DFT results

At the mTASK level, Mg5Y(10-10) surface in R32 (t_film = 8.0 Å) shows a vacuum work function of 2.92 eV.
According to rVV10+SOC, an isolated sheet of AsMnSe4 in C2/m (1 ML) has a vacuum work function of 5.54 eV.
At the r2SCAN level, GeNi2Y(10-10) surface in P63/mmc (t_film = 3.5 Å) shows a vacuum work function of 3.29 eV.
According to r2SCAN, the (10-11) surface of MgNi6Ge6 in P6/mmm (7.6 Å film) has a vacuum work function of 4.72 eV.
At the r2SCAN+SOC level, B2IrLaRu(100) surface in I-4m2 (t_film = 7.8 Å) shows a vacuum work function of 4.13 eV.
At the PBEsol level, the (001) surface of Sc2CrC2 in C2/m (5.5 Å film) shows a vacuum work function of 3.11 eV.
At the r2SCAN level, a (10-11)-oriented film of BiF6Fr2 (around 8 Å in thickness, indices relative to the ordered structure's axes, outermost F exchanged for Cl) (remark: doubtful) shows a vacuum work function of 6.52 eV.
At the r2SCAN+SOC level, the (010) surface of YRhGa in Pnma (4.3 Å film) shows a vacuum work function of 3.55 eV.
According to r2SCAN, ordered Hf0.5Ti0.5NiSi(100) surface in Pmn21 (t_film = 3.7 Å) has a vacuum work function of 4.35 eV.
At the PBEsol level, a (11-20)-oriented film of CMn2Zn (around 8 Å in thickness, indices relative to the ordered structure's axes, outermost Mn exchanged for Cr) shows a vacuum work function of 4.32 eV.
According to HSE06, GaIn2Sb3(001) surface in C2/m (t_film = 16.8 Å) has a vacuum work function of 4.44 eV.
At the PBEsol level, C4MoTi3(100) surface in I4/mmm (t_film = 10.7 Å) shows a vacuum work function of 4.01 eV.